Relaxed structures from a DFT study of the reaction AlH(CH3)2* → AlH(CH3)* + CH3* on Al-terminated RuAl(100) precovered with 13.0 F per nm²

They can include metastable forms and reference structures, such as a clean host or a free molecule. Learned potentials proposed many of the starting structures, and made any amorphous part.

A slab (Al48F14Ru36), relaxed in rev-vdW-DF2 with the first 48 atoms held:
98
Lattice="10.7907 0 0 -4.1503 9.9606 0 0 0 27.5" pbc="T T F"
Al 0 0 6
Al 4.15 0.83 6
Al 8.3 1.66 6
Al 1.66 2.49 6
Al 5.81 3.32 6
Al -0.83 4.15 6
Al 3.32 4.98 6
Al 7.471 5.81 6
Al 0.83 6.64 6
Al 4.98 7.471 6
Al -1.66 8.3 6
Al 2.49 9.131 6
Ru 2.075 0.415 7.496
Ru 6.225 1.245 7.496
Ru -0.415 2.075 7.496
Ru 3.735 2.905 7.496
Ru 7.886 3.735 7.496
Ru 1.245 4.565 7.496
Ru 5.395 5.395 7.496
Ru -1.245 6.225 7.496
Ru 2.905 7.056 7.496
Ru 7.055 7.886 7.496
Ru 0.415 8.716 7.496
Ru 4.565 9.546 7.496
Al 0 0 8.993
Al 4.15 0.83 8.993
Al 8.3 1.66 8.993
Al 1.66 2.49 8.993
Al 5.81 3.32 8.993
Al -0.83 4.15 8.993
Al 3.32 4.98 8.993
Al 7.471 5.81 8.993
Al 0.83 6.64 8.993
Al 4.98 7.471 8.993
Al -1.66 8.3 8.993
Al 2.49 9.131 8.993
Ru 2.075 0.415 10.489
Ru 6.225 1.245 10.489
Ru -0.415 2.075 10.489
Ru 3.735 2.905 10.489
Ru 7.886 3.735 10.489
Ru 1.245 4.565 10.489
Ru 5.395 5.395 10.489
Ru -1.245 6.225 10.489
Ru 2.905 7.056 10.489
Ru 7.055 7.886 10.489
Ru 0.415 8.716 10.489
Ru 4.565 9.546 10.489
Al 5.816 3.289 11.937
Al 3.329 4.976 11.891
Al 0.8 6.654 11.915
Al 0.011 0.005 11.97
Al 4.148 0.849 11.974
Al 8.293 1.639 11.973
Al 1.616 2.526 12.02
Al -0.818 4.161 12.024
Al 7.47 5.814 12.008
Al 4.973 7.45 12.012
Al -1.661 8.312 11.974
Al 2.547 9.104 12.021
Ru 2.098 0.438 13.437
Ru 6.206 1.234 13.444
Ru -0.502 2.045 13.519
Ru 3.732 2.987 13.469
Ru 7.836 3.717 13.469
Ru 1.352 4.705 13.514
Ru 5.324 5.244 13.488
Ru -1.195 6.301 13.509
Ru 2.796 6.918 13.485
Ru 7.09 7.898 13.49
Ru 0.43 8.702 13.453
Ru 4.672 9.549 13.552
Al 4.947 7.383 14.808
Al -0.823 4.18 14.867
Al 7.461 5.803 14.869
Al 4.137 0.826 14.962
Al 1.576 2.512 15.005
Al 2.599 9.191 14.985
Al 0.187 0.056 15.08
Al 8.153 1.638 15.076
Al 5.76 3.159 15.304
Al -1.606 8.416 15.269
Al 0.885 6.875 15.381
Al 3.351 5.066 15.677
F 7.646 0.294 16.278
F 0.757 1.403 16.269
F 4.9 1.811 16.284
F 7.297 2.82 16.266
F 2.49 3.457 16.266
F 4.283 6.694 16.33
F -0.643 7.214 16.341
F 1.744 8.308 16.302
F -3.139 8.811 16.262
F -0.753 9.748 16.272
F 4.851 4.298 16.43
F -0.642 4.108 16.539
F 1.87 5.817 16.505
F 7.372 5.875 16.543
